Computed values

PBEsol run on Ir3Rh2 [No. 139], Co_Rh, 1 out of 10 finished: N(E) within ~0.4 eV of EF = 1.117 states/eV per atom, DOS spin polarization near EF = 0.53 %, largest atomic spin magnetic moment = 1.342 μ_B
PBEsol run on Cs2N3Br [No. 127], V_Cs^×, supercell size: 24 atoms finished: net μ_spin per cell = 1 μ_B, largest atomic spin magnetic moment = 0.060 μ_B
PBEsol run on double perovskite Ca2FeSbO6, V_Fe^×, supercell size: 40 atoms (remark: not the ground state; doubtful: the moment doesn't fit the electron count, so bands are partly filled on this k-mesh) finished: net μ_spin per cell = 11.7 μ_B, largest atomic spin magnetic moment = 3.775 μ_B
PBEsol run on Ba2Ga7Sn [No. 115] (remark: doubtful) finished: N(E) within ~0.4 eV of EF = 0.308 states/eV per atom
r²SCAN run on Rb3NbSe3Te [No. 160], V_Nb^×, supercell size: 32 atoms finished: net μ_spin per cell = 1 μ_B, largest atomic spin magnetic moment = 0.330 μ_B
PBEsol run on Sc2AsO [No. 166], Cl_O, doped with 25% chlorine finished: N(E) within ~0.4 eV of EF = 0.384 states/eV per atom
r²SCAN run on ZnHfN2 [No. 166] finished: unit cell dimension a = 3.316 Å, unit cell dimension c = 17.29 Å, crystal density = 8.227 g/cc, average nearest-neighbor distance ⟨dNN⟩ = 1.906 Å, shortest nearest-neighbor distance = 1.810 Å
r²SCAN run on AlB2AsPSb [No. 8] (remark: doubtful) finished: electron effective mass m* = 0.39 mₑ